crystal	space group	functional	direct absorption at 589 nm [per μm]
monoclinic C12H7FeNO3S3	P2_1	r2SCAN+rVV10 shifted to the HSE06 gap	17